{"compound": "H atom in an interstitial position near the boundary between nitrided SiO₂ and 4H-SiC polar faces", "system": "d = 3.5 Å into a-SiO₂ from interface #1, 4H-SiC(0001) (Si face)/SiO₂ (nitrided), CN = 1 (to O) for q = +1, CN = 1 (to Si) for q = -1", "method": "HSE06", "remark": "one site in one model; its depth differs with its charge; this method missed its lab check", "ε(+1/-1) − E_VBM, 4H-SiC [eV]": 2.33, "+1/-1 transition level below the CBM of 4H-SiC [eV]": 0.81, "defect level (+1/-1) above E_V of a-SiO₂ [eV]": 4.86, "conduction band minimum of amorphous SiO₂ minus the (+1/-1) charge transition level [eV]": 2.62}